Simulation summary

[r²SCAN+rVV10] Cs2Y2UTe6 (C2/m): Vzz at the Cs nucleus = -8.44 ×10²¹ V/m², electric field gradient asymmetry η at the cesium nucleus = 0.02, Cs quadrupolar coupling magnitude = 0.700 MHz, highest ν_NQR(Cs) = 0.150 MHz, Vzz at the Y nucleus = 0.134 ×10²¹ V/m², electric field gradient asymmetry η at the yttrium nucleus = 0.47